Computed values

* Na<sub>2</sub>TlIn<sub>6</sub> (space group R-3m): r2SCAN occupation n_6s per Tl atom 1.6, mean energy of the filled thallium 6s states measured from the Fermi level -5.50 eV, occupation n_6p per Tl atom 1.5, mean energy of the filled thallium 6p states measured from the Fermi level -3.67 eV, occupation n_5s per In atom 1.2, mean energy of the filled indium 5s states measured from the Fermi level -5.22 eV
* Rb<sub>2</sub>PdWS<sub>4</sub> (space group Fddd): HSE06 calculated E<sub>gap</sub> 1.66 eV
* Eu<sub>3</sub>NbO<sub>7</sub> (space group P-1): r2SCAN m<sub>e</sub>* (6° from [001]) 33 m_0, effective mass of electrons at an angle of 20° to [1−10] 42 m_0
* PbV<sub>2</sub>Cl<sub>6</sub> (space group P-31m): r²SCAN+U+rVV10 energy above the convex hull 33 meV per atom, D<sub>calc</sub> 3.91 g/cm³, energy of formation including the spin-orbit interaction -1.477 eV per atom
* Y<sub>2</sub>Zr<sub>2</sub>O<sub>5</sub>S<sub>2</sub> (space group I4/mmm): r2SCAN occupation n_3p per S atom 4.8, VBM-referenced center of mass of the occupied S 3p partial DOS -1.63 eV
* Na6Hf2O7 (space group P-1): r2SCAN occupation n_5d per Hf atom 1.8, VBM-referenced center of mass of the occupied Hf 5d partial DOS -2.43 eV, occupation n_2p per O atom 5.1, VBM-referenced center of mass of the occupied O 2p partial DOS -1.39 eV
* Cu<sub>2</sub>Cr<sub>3</sub>HfS<sub>8</sub> (space group Pmna): r2SCAN mean energy of the filled sulfur 3p states measured from the Fermi level -3.39 eV
* C<sub>12</sub>H<sub>10</sub>N<sub>2</sub>O<sub>7</sub>S<sub>2</sub>Zn<sub>2</sub> (space group P-1): r²SCAN+rVV10 conduction-band effective mass at 3° to the b direction 3.6 m_0, conduction-band effective mass 3° off the bc-plane normal 27 m_0
* Ba<sub>2</sub>SrIn<sub>2</sub>Sb<sub>4</sub> (space group C2/m): r²SCAN+rVV10 density of states at the Fermi level with spin-orbit coupling 0.10 per eV per atom
* SrCuS<sub>2</sub> (space group P4/nmm): r2SCAN shortest Cu–S distance 2.32 angstrom, shortest Sr–S distance 2.96 angstrom
* Co<sub>3</sub>Ru (space group I4/mmm): r2SCAN absorption cross section per unit volume of a small sphere in water from 400 to 700 nm 11 μm²/μm³, absorption cross section per unit volume of a small sphere in water from 700 to 1350 nm 3.9 μm²/μm³
* Y<sub>3</sub>Se<sub>4</sub> (space group C2/m): r²SCAN+rVV10 formation energy per atom -2.18 eV per atom
* SrLa<sub>3</sub>VO<sub>8</sub> (space group Cmcm): r2SCAN electron density-of-states effective mass 6.8 m_0, effective density of states in the conduction band at 300 K 4.5e+20 cm⁻³, CB1–CB2 separation 0.00 eV, effective mass of a hole (m*<sub>h</sub>) 2.7 m_0, density-of-states mass m<sub>d</sub>* for holes 6.2 m_0, 300 K effective density of valence-band states N<sub>V</sub> 3.9e+20 cm⁻³
* Sr2GdIrO6 (space group P21/c): r2SCAN average volume per atom 14.0 A^3/atom
* Mn<sub>4</sub>FeO<sub>8</sub> (space group C2/m): r²SCAN+U μ_0M_s 0.77 T
* BaCaNiF<sub>7</sub> (space group P2<sub>1</sub>/c): r²SCAN+U magnetization M 0.00 μB per atom
* Ca<sub>2</sub>AuZn<sub>2</sub>P<sub>3</sub> (space group P6<sub>3</sub>/mmc): r2SCAN lightness in the CIE L*a*b* color space 69, CIELAB a* -2, b* coordinate in CIELAB colour space -4, C* value in CIELAB color space 4
* Li<sub>2</sub>YIn (space group Fm-3m): r2SCAN unscreened plasma frequency 2.06 eV, √⟨v_F²⟩ 3.75 ×10⁵ m/s, interconnect figure of merit ρλ 47.3 ×10⁻¹⁶ Ω m²
* Ti<sub>6</sub>TaSn<sub>3</sub> (space group P2<sub>1</sub>/m): r2SCAN magnetic moment on the tantalum atom -0.07 μ_B
* GdDyO<sub>2</sub>(OH)<sub>2</sub> (space group Pm): r2SCAN conduction-band effective mass 0.60 m_0
* C<sub>2</sub>N<sub>3</sub>S<sub>3</sub> (space group P2<sub>1</sub>/c): r²SCAN+rVV10 conduction-band effective mass along b 2.7 m_0, m<sub>e</sub>* (8° from [100]) 6.1 m_0, electron effective mass in a direction tilted 8 degrees from the perpendicular to the ab plane 24 m_0
* cubic pyrochlore Cd<sub>2</sub>Re<sub>2</sub>O<sub>7</sub>: r2SCAN (remark: With all its spins parallel, the crystal lies 4.4 meV per spin above this order in r2SCAN, which is far more than in the model. So its spins don't follow the model, and none of these values can be relied on) Curie-Weiss temperature θ<sub>CW</sub> 320 K
* Mg<sub>2</sub>(BO<sub>3</sub>)F (space group Pnma): r2SCAN formation energy per atom -3.10 eV per atom
* Mn12Zn4CN3 (space group P4/mmm): r2SCAN average net Bader charge per Mn atom 0.72 e, average net Bader charge per Zn atom -0.46 e, average net Bader charge per C atom -1.68 e, average net Bader charge per N atom -1.69 e